1. Cs2Pt4Ge3Si [P-4m2, No. 115], (0 0 1) facet: RPBE surface energy 0.17 J m-2
2. HgCdTeSe [I212121, No. 24]: r2SCAN+rVV10 shear modulus 13 GPa, Young's modulus E 37 GPa